crystal; space group; system; method; formation energy [eV]
Be3Li10O8; No. 13; neutral missing Be atom (V_Be), Be-rich growth conditions; r2SCAN; 7.81